Simulation summary

With r²SCAN+rVV10 with HSE06 band edges, we obtain for Pd (001)/ZrO2 (101) (tetragonal zirconia type) an electron barrier of 2.24 eV.

Calculations on Pnma Cr3C2 (100)/Pm-3m Sr3SnO (100) with r²SCAN+rVV10 yield a work of separation of 1.96 J/m², a shortest distance across of 2.61 Å and a contact potential of 0.708 eV.

Calculations on a film of Pm-3m KMgF3 (100) on Fd-3m Si (100) with r²SCAN+rVV10 with HSE06 band edges yield a valence offset (film less substrate) of -4.87 eV and a conduction offset (film less substrate) of 3.81 eV.

Calculations on Cmcm Hf3AlN (001)/Fm-3m K2Se (110) with r²SCAN+rVV10 yield a shortest distance across of 2.66 Å and an interface dipole of 1.75 eV.

With r2SCAN, we obtain for TlV on amorphous HfO2 (remark: a learned potential made the glass; this method failed a lab check: effective work function on HfO₂) an effective work function of 3.92 eV.

Calculations on P4_2/mnm CoGa3 (100)/F-43m InP (110) with r²SCAN+rVV10 (remark: this method failed a lab check: work of separation) yield a work of separation of 1.42 J/m².

Calculations on a BiBrTe/ZrS3 van der Waals heterostructure with r²SCAN+rVV10 with HSE06 band edges (remark: this method failed a lab check: barrier for holes) yield a hole barrier from the lower sheet into the upper of -0.695 eV.

With r²SCAN+rVV10, we obtain for P6_3/mmc Mg (10-10)/I-42m Cu2ZnGeS4 (103), coincidence cell 3 a shortest distance across of 2.40 Å and an interface dipole of -0.984 eV.

Calculations on F-43m GaAs (111)B/Fddd RuGa2 (001) with r²SCAN+rVV10 yield a work of separation of 1.55 J/m², a shortest distance across of 2.39 Å and an interface dipole of -0.108 eV.

With r2SCAN, we obtain for TaSi2 on InGaAs2 (110) an interface energy of 1.65 J/m².

With r²SCAN+rVV10, we obtain for Pnma Nb2C (201)/Fm-3m Cu (110), coincidence cell 4 a work of separation of 3.70 J/m², a shortest distance across of 1.96 Å and a contact potential of -0.712 eV.

With r²SCAN+rVV10, we obtain for P63/mmc Ti2AlN(0001) on Fm-3m Li3Sb(111) a shortest distance across of 2.76 Å and an interface dipole of 2.91 eV.